DFT results

Calculations on Ag<sub>2</sub>AuTlTiSe<sub>4</sub> (No. 111) with DFT (PBEsol) (remark: without LO-TO splitting) yield a top optical phonon of 307 cm-1.
Calculations on MgHg<sub>2</sub>ZnS<sub>4</sub> (No. 156) with DFT (PBEsol) (remark: without LO-TO splitting) yield a top optical phonon of 359 cm-1.
Calculations on Ba<sub>4</sub>S<sub>3</sub>Se (No. 221) with PET-MAD-S 1.6+D3(BJ) (machine-learned potential) (remark: without LO-TO splitting) yield a top optical phonon of 172 cm-1.
With MACE-MPA-0 (machine-learned potential), we obtain for Ba<sub>2</sub>ScZrO<sub>6</sub> (No. 12) (using the Ba<sub>2</sub>YZrO<sub>6</sub> cell parameters) (remark: without LO-TO splitting) a top optical phonon of 621 cm-1.
Calculations on ScHfZr<sub>3</sub> (No. 8) (biaxial ε<sub>∥</sub> = +0.8%, (001) plane) with PET-OMat-S (machine-learned potential) (remark: without LO-TO splitting) yield a top optical phonon of 182 cm-1.
With MACE-MPA-0 (machine-learned potential), we obtain for Hf<sub>4</sub>RhZn (No. 123) (+3% biaxial strain in (001), no Poisson relaxation) (remark: without LO-TO splitting) a top optical phonon of 143 cm-1.
With DFT (PBEsol), we obtain for Ba<sub>3</sub>Ca (No. 187) (remark: without LO-TO splitting) a top optical phonon of 113 cm-1.
With hybrid DFT (HSE06), we obtain for Au<sub>2</sub>AgAl (No. 12) (using the Au<sub>2</sub>AgZn cell parameters) (remark: without LO-TO splitting) a top optical phonon of 240 cm-1.